Calculated properties

[DFT (r2SCAN)] ZnO (space group P63mc) with 2.08% Al occupancy of the Zn sites (8.8×10²⁰ Al atoms per cm³), neutral dopants in a periodic supercell, undoped r2SCAN lattice parameters (remark: not checked against measurements): mean linear lattice strain if the cell were freed = -0.016 %, lattice strain along c if the cell were freed = 0.065 %, lattice strain perpendicular to c if the cell were freed = -0.057 %, linear lattice strain per dopant density = -0.18 Å³, calculated change in the band gap from the dopants' lattice strain alone = -0.001 eV